vacancy-compensated Ni-doped Pca2₁ ZrO2, Ni on 6.25% of cation sites and vacancies on 3.12% of O sites, relaxed lattice parameters and positions (zero stress), one Zr30Ni2O62 SQS, no configurational averaging
functional: DFT (PBEsol)
remark: not checked against measurements
mean optical dielectric constant: 5.54